Simulation summary

## Si₄O₅N₂/Si(001) interface, Si dangling bond (backed by three Si, a model of the Pb1 centre) near the interface, 1.0 Å into the Si from interface 2, total charge +1, reaction: Si-H → H in one of that atom's back bonds
HSE06 results
remark: one path at one site in one model; the bonds that change differ from those named; this method missed its lab check
energy of the transition state relative to the neutral passivated site alone and a hole at the valence edge of Si: 1.85 eV
energy of the final state relative to the neutral passivated site alone and a hole at the valence edge of Si: 1.41 eV

## Si dangling bond back-bonded to three Si atoms near the Al₂O₃/Si(001) interface, 0.9 Å into the Si from interface 1, the upper (001) face of Si against Al2O3, total charge +1, reaction: Si-H → bare Si + H in a nearby bond
r²SCAN results
remark: one path at one site in one model; the same calculation in HSE06 missed its lab check
energy of the transition state relative to the neutral passivated site alone and a hole at the valence edge of Si: 1.93 eV

## Si dangling bond back-bonded to three Si atoms near the HfSiO₄/Si(001) interface, 0.6 Å into the Si from interface 1, the upper (001) face of Si against HfSiO4, total charge +1, reaction: Si-H → bare Si + H in a nearby bond
r²SCAN results
remark: one path at one site in one model; the same calculation in HSE06 missed its lab check
energy of the transition state relative to the neutral passivated site alone and a hole at the valence edge of Si: 2.30 eV
energy of the final state relative to the neutral passivated site alone and a hole at the valence edge of Si: 1.42 eV